DFT results

* hexagonal wurtzite Ga<sub>0.67</sub>Sc<sub>0.33</sub>N(0001) slab between the N-terminated (111) surfaces of two HfN electrodes shorted together, 8-cation-layer film, minority cations ordered in zigzag chains, rocksalt HfN electrodes strained to the film lattice, monodomain with sharp interfaces, at the contact where P points away from the electrode: r2SCAN+rVV10 (remark: not checked against measurements; an electrode reconstructed) film–electrode spacing, measured from the outermost cations to the first electrode plane 3.33 angstrom, vertical buckling in the electrode's terminating layer at the interface 0.21 angstrom, net charge of the nearer electrode half by Bader partitioning, normalised to interface area 3.43 e/nm², average Bader charge of the film's outermost N atoms -1.70 e, signed distance from the film's outermost cation plane to its outermost nitrogen atom (outward positive) 0.73 angstrom
* short-circuited Ru(0001)/Hf<sub>0.5</sub>Zr<sub>0.5</sub>O<sub>2</sub>(111)/Ru(0001) capacitor with a polar Pca2_1 film, 6 cation planes thick, ordered alloy, hcp Ru strained to fit the film, abrupt single-domain model, polarization counted from cubic fluorite, with Zn in place of all the outermost cations and 1 O removed for each outermost cation at its top interface, polarized toward the top interface, at the interface that the polarization points toward: r2SCAN+rVV10 (remark: not checked against measurements; the film reconstructed here) film–electrode spacing, measured from the outermost cations to the first electrode plane 2.23 angstrom, vertical buckling in the electrode's terminating layer at the interface 0.14 angstrom, net charge of the nearer electrode half by Bader partitioning, normalised to interface area 0.77 e/nm²
* short-circuited capacitor of wurtzite Al<sub>0.67</sub>Sc<sub>0.33</sub>N (0001) between a Mo(110) bottom electrode and a W(110) top electrode, 8 cation planes thick, ordered alloy with zigzag chains of the rarer cation, bcc Mo and bcc W strained to fit the film, abrupt single-domain model, polarized away from the top interface, at the interface that the polarization points away from: r2SCAN+rVV10 (remark: not checked against measurements) film–electrode spacing, measured from the outermost cations to the first electrode plane 2.57 angstrom, vertical buckling in the electrode's terminating layer at the interface 0.26 angstrom, net charge of the nearer electrode half by Bader partitioning, normalised to interface area 3.29 e/nm², average Bader charge of the film's outermost N atoms -2.01 e, signed distance from the film's outermost cation plane to its outermost nitrogen atom (outward positive) 0.91 angstrom
* wurtzite Al<sub>0.67</sub>Sc<sub>0.33</sub>N(0001) thin-film capacitor with its top and bottom Mo(110) electrodes shorted together, 8 cation planes thick, ordered alloy with zigzag chains of the rarer cation, bcc Mo strained to fit the film, abrupt single-domain model, with Pt in place of the metal of the electrode's first plane at its top interface, polarized toward the top interface, at the interface that the polarization points toward: r2SCAN+rVV10 (remark: not checked against measurements; an electrode reconstructed) film–electrode spacing, measured from the outermost cations to the first electrode plane 2.43 angstrom, vertical buckling in the electrode's terminating layer at the interface 0.39 angstrom, net charge of the nearer electrode half by Bader partitioning, normalised to interface area -5.31 e/nm², average Bader charge of the film's outermost N atoms -2.18 e, signed distance from the film's outermost cation plane to its outermost nitrogen atom (outward positive) -0.48 angstrom
* wurtzite ZnO(0001) thin-film capacitor with its top and bottom Ni(111) electrodes shorted together, 8 cation planes thick, fcc Ni strained to fit the film, abrupt single-domain model, at the interface that the polarization points toward: r2SCAN+rVV10 (remark: not checked against measurements) film–electrode spacing, measured from the outermost cations to the first electrode plane 2.26 angstrom, vertical buckling in the electrode's terminating layer at the interface 0.12 angstrom, net charge of the nearer electrode half by Bader partitioning, normalised to interface area -1.39 e/nm², mean magnetic moment in the electrode's first plane 0.73 μB, average Bader charge of the film's outermost O atoms -1.24 e, signed distance from the film's outermost cation plane to its outermost oxygen atom (outward positive) -0.70 angstrom
* ferroelectric Pca2_1 Hf<sub>0.5</sub>Zr<sub>0.5</sub>O<sub>2</sub>(001) film sandwiched between Ti-terminated TiN(111) electrodes under short-circuit conditions, 8 cation planes thick, ordered alloy, rock-salt TiN strained to fit the film, abrupt single-domain model, polarization counted from cubic fluorite, with W in place of all the outermost cations and 1 O added for each outermost cation at its top interface, polarized toward the top interface, at the interface that the polarization points away from: r2SCAN+rVV10 (remark: not checked against measurements) film–electrode spacing, measured from the outermost cations to the first electrode plane 2.81 angstrom, vertical buckling in the electrode's terminating layer at the interface 0.14 angstrom, net charge of the nearer electrode half by Bader partitioning, normalised to interface area 6.26 e/nm², average Bader charge of the film's outermost O atoms -1.40 e, signed distance from the film's outermost cation plane to its outermost oxygen atom (outward positive) 1.71 angstrom
* shorted capacitor of wurtzite Al0.67Sc0.33N (0001) on Pt(111) and under Hf-ended HfN(111), 8 cation planes thick, ordered alloy with zigzag chains of the rarer cation, fcc Pt and rock-salt HfN strained to fit the film, abrupt single-domain model, polarized away from the top interface, at the interface that the polarization points away from: r2SCAN+rVV10 (remark: not checked against measurements) film–electrode spacing, measured from the outermost cations to the first electrode plane 2.63 angstrom, vertical buckling in the electrode's terminating layer at the interface 0.06 angstrom, net charge of the nearer electrode half by Bader partitioning, normalised to interface area 4.78 e/nm², average Bader charge of the film's outermost N atoms -2.12 e, signed distance from the film's outermost cation plane to its outermost nitrogen atom (outward positive) 0.59 angstrom
* MFM capacitor at 0 V (ferroelectric: tetragonal P4mm KNbO<sub>3</sub> (001), both electrodes: Au (001)), 16 cation planes thick, ending in NbO2 below and KO above, fcc Au strained to fit the film, abrupt single-domain model, polarized toward the top interface, reached by spontaneous reversal from the opposite polarity, at the interface that the polarization points toward: r2SCAN+rVV10 (remark: not checked against measurements) film–electrode spacing, measured from the outermost cations to the first electrode plane 2.95 angstrom, vertical buckling in the electrode's terminating layer at the interface 0.25 angstrom, net charge of the nearer electrode half by Bader partitioning, normalised to interface area -0.02 e/nm², average Bader charge of the film's outermost O atoms -1.13 e, signed distance from the film's outermost cation plane to its outermost oxygen atom (outward positive) -0.04 angstrom
* MFM capacitor at 0 V (ferroelectric: tetragonal P4mm PbTiO<sub>3</sub> (001), both electrodes: Al (001)), 16 cation planes thick, ending in TiO2 below and PbO above, fcc Al strained to fit the film, abrupt single-domain model, polarized away from the top interface, at the interface that the polarization points toward: r2SCAN+rVV10 (remark: not checked against measurements; an electrode reconstructed) film–electrode spacing, measured from the outermost cations to the first electrode plane 1.99 angstrom, vertical buckling in the electrode's terminating layer at the interface 0.01 angstrom, net charge of the nearer electrode half by Bader partitioning, normalised to interface area 5.25 e/nm², average Bader charge of the film's outermost O atoms -1.43 e, signed distance from the film's outermost cation plane to its outermost oxygen atom (outward positive) 0.02 angstrom
* wurtzite ZnO(0001) thin-film capacitor with its top and bottom W(110) electrodes shorted together, 8 cation planes thick, bcc W strained to fit the film, single domain, at the interface that the polarization points away from: r2SCAN+rVV10 (remark: not checked against measurements; an interface reacted) film–electrode spacing, measured from the outermost cations to the first electrode plane 2.47 angstrom, vertical buckling in the electrode's terminating layer at the interface 0.26 angstrom, net charge of the nearer electrode half by Bader partitioning, normalised to interface area 7.24 e/nm², average Bader charge of the film's outermost O atoms -1.18 e, signed distance from the film's outermost cation plane to its outermost oxygen atom (outward positive) 1.37 angstrom
* polar o-phase (Pca21) ZrO<sub>2</sub> (111) layer between two grounded Au (111) contacts, 6 cation planes thick, fcc Au strained to fit the film, abrupt single-domain model, polarization counted from cubic fluorite, at the interface that the polarization points away from: r2SCAN+rVV10 (remark: not checked against measurements; the electrode is strained by up to 6.8%; an electrode reconstructed) film–electrode spacing, measured from the outermost cations to the first electrode plane 3.51 angstrom, vertical buckling in the electrode's terminating layer at the interface 1.11 angstrom, net charge of the nearer electrode half by Bader partitioning, normalised to interface area 0.64 e/nm², average Bader charge of the film's outermost O atoms -1.27 e, signed distance from the film's outermost cation plane to its outermost oxygen atom (outward positive) 1.13 angstrom
* a shorted capacitor of polar (Pca21) HfO2 (111) between Ru(0001) electrodes, 6 cation planes thick, hcp Ru strained to fit the film, abrupt single-domain model, polarization counted from cubic fluorite, with 1/2 N added for each outermost cation at its top interface, polarized away from the top interface, at the interface that the polarization points away from: r2SCAN+rVV10 (remark: not checked against measurements) film–electrode spacing, measured from the outermost cations to the first electrode plane 3.09 angstrom, vertical buckling in the electrode's terminating layer at the interface 0.27 angstrom, net charge of the nearer electrode half by Bader partitioning, normalised to interface area 5.13 e/nm², average Bader charge of the film's outermost N atoms -1.00 e, average Bader charge of the film's outermost O atoms -1.24 e, signed distance from the film's outermost cation plane to its outermost nitrogen atom (outward positive) 2.08 angstrom
* wurtzite-phase ZnO (0001) layer between two grounded Re (0001) contacts, 8 cation planes thick, hcp Re strained to fit the film, single domain, at the interface that the polarization points toward: r2SCAN+rVV10 (remark: not checked against measurements; an interface reacted) film–electrode spacing, measured from the outermost cations to the first electrode plane 2.47 angstrom, vertical buckling in the electrode's terminating layer at the interface 0.06 angstrom, net charge of the nearer electrode half by Bader partitioning, normalised to interface area -0.84 e/nm², average Bader charge of the film's outermost O atoms -1.24 e, signed distance from the film's outermost cation plane to its outermost oxygen atom (outward positive) -0.70 angstrom
* a shorted capacitor of tetragonal (P4mm) PbZr0.5Ti0.5O3 (001) between Pt(001) electrodes, 16 cation planes thick, ending in (Zr,Ti)O2 below and PbO above, ordered alloy, fcc Pt strained to fit the film, abrupt single-domain model, polarized away from the top interface, at the interface that the polarization points away from: r2SCAN+rVV10 (remark: not checked against measurements) film–electrode spacing, measured from the outermost cations to the first electrode plane 2.59 angstrom, vertical buckling in the electrode's terminating layer at the interface 0.29 angstrom, net charge of the nearer electrode half by Bader partitioning, normalised to interface area 0.85 e/nm², average Bader charge of the film's outermost O atoms -1.08 e, signed distance from the film's outermost cation plane to its outermost oxygen atom (outward positive) 0.55 angstrom
* wurtzite Al<sub>0.67</sub>Sc<sub>0.33</sub>N(0001) thin-film capacitor with its top and bottom Pt(111) electrodes shorted together, 8 cation planes thick, ordered alloy with zigzag chains of the rarer cation, fcc Pt strained to fit the film, abrupt single-domain model, with Ti in place of the metal of the electrode's first plane at its top interface, polarized away from the top interface, at the interface that the polarization points away from: r2SCAN+rVV10 (remark: not checked against measurements; an electrode reconstructed) film–electrode spacing, measured from the outermost cations to the first electrode plane 2.42 angstrom, vertical buckling in the electrode's terminating layer at the interface 0.08 angstrom, net charge of the nearer electrode half by Bader partitioning, normalised to interface area 6.55 e/nm², average Bader charge of the film's outermost N atoms -2.19 e, signed distance from the film's outermost cation plane to its outermost nitrogen atom (outward positive) 0.86 angstrom
* hexagonal wurtzite Ga<sub>0.67</sub>Sc<sub>0.33</sub>N(0001) slab between the Ti-terminated (111) surfaces of two TiC electrodes shorted together, 8 cation planes thick, ordered alloy with zigzag chains of the rarer cation, rock-salt TiC strained to fit the film, single domain, at the interface that the polarization points toward: r2SCAN+rVV10 (remark: not checked against measurements; the electrode is strained by up to 6.3%; an interface reacted; the film reconstructed here) film–electrode spacing, measured from the outermost cations to the first electrode plane 2.56 angstrom, vertical buckling in the electrode's terminating layer at the interface 0.05 angstrom, net charge of the nearer electrode half by Bader partitioning, normalised to interface area 10.87 e/nm², average Bader charge of the film's outermost N atoms -1.62 e, signed distance from the film's outermost cation plane to its outermost nitrogen atom (outward positive) 1.38 angstrom